Calculated properties

Rh2InAl (space group P4/mmm) | r²SCAN | interband contribution to ε_2 at 3 eV 11 | interband contribution to ε_2 at 5 eV 6.2
PtLaCaSi3 (space group Fmmm, No. 69) | r²SCAN | interband contribution to ε_2 at 0.5 eV 29 | interband contribution to ε_2 at 0.75 eV 32 | interband contribution to ε_2 at 1 eV 20 | interband contribution to ε_2 at 1.25 eV 16 | interband contribution to ε_2 at 1.5 eV 17 | interband contribution to ε_2 at 2 eV 21